Computed values

FeDySi (P4/nmm, No. 129) by r2SCAN meta-GGA => EFG tensor eigenvalue V_zz for Fe -0.39 ×10²¹ V/m², Fe quadrupolar asymmetry parameter η_Q 0.74, EFG tensor eigenvalue V_zz for Si 0.58 ×10²¹ V/m², Si quadrupolar asymmetry parameter η_Q 0.72
Na2In2B2P4O18H2 (P2_1/c, No. 14) by r2SCAN meta-GGA => EFG tensor eigenvalue V_zz for B -0.27 ×10²¹ V/m², B quadrupolar asymmetry parameter η_Q 0.81, abs(C_Q) for B 0.264 MHz, max. NQR freq. (B) 0.146 MHz
Nb4LaNaO12 (I4/mmm, No. 139) by r2SCAN meta-GGA => EFG tensor eigenvalue V_zz for Na 0.035 ×10²¹ V/m², Na quadrupolar asymmetry parameter η_Q 0.00, abs(C_Q) for Na 0.089 MHz, max. NQR freq. (Na) 0.044 MHz, EFG tensor eigenvalue V_zz for La -1.57 ×10²¹ V/m², La quadrupolar asymmetry parameter η_Q 0.00
SnCaRb2O4 (I-4, No. 82) by r2SCAN meta-GGA => EFG tensor eigenvalue V_zz for Ca 3.14 ×10²¹ V/m², Ca quadrupolar asymmetry parameter η_Q 0.00, abs(C_Q) for Ca 3.10 MHz, max. NQR freq. (Ca) 0.664 MHz, EFG tensor eigenvalue V_zz for Sn 5.82 ×10²¹ V/m², Sn quadrupolar asymmetry parameter η_Q 0.00